Fe2CoNiB2 [Fmm2], (110) surface, 7.2 Å film | PBEsol (remark: doubtful: it includes the strain energy of another functional's geometry) | surface energy γ 3.05 J m-2